With r²SCAN+D3(BJ), we obtain for SnAl₇Se₆S₂ in P3m1 (closely spaced impurity pair) (remark: doubtful: the reference from which the result counts may be unsound) an E(pair) − E(isolated defects) of 0.050 eV.